Formula & Space group & Theory & Screening parameter μ [Å⁻¹] \\
\hline
AlRhO3 & C2/m & a fit to the RPA's screening (on r²SCAN's bands) & 1.44 \\
F$_{7}$LiSc$_{2}$ & I$\bar{4}$m2, tetragonal & a fit to the RPA's screening (on r²SCAN's bands) & 1.38 \\